Calculations on In3GaTe2Se2 (R3m) (-1.2% biaxial strain in the (0001) plane) with PET-OMat-S+D3(BJ) (machine-learned potential) yield an energy relative to the unstrained cell of 2.057 meV/atom and a mean in-plane stress, positive in tension of -0.899 GPa.

Calculations on CsTaF6 (R-3m) (on the lattice of RbTaF6) with HSE06 hybrid DFT yield a mean distance to the nearest neighbour of 2.073 Å and a mean distance from the Cs site to its 12 nearest neighbours of 3.257 Å.

Calculations on BaSrZrTiO6 (F-43m) (+4.5% uniaxial strain along [001], other dimensions held) with PET-OMAD-S (machine-learned potential) yield an energy relative to the unstrained cell of 22.23 meV/atom and a uniaxial stress, positive in tension of 11.11 GPa.

With DFT-LDA, we obtain for Ni₂Si (Fm3̄m) (remark: without LO-TO splitting) a top optical phonon of 420 cm-1.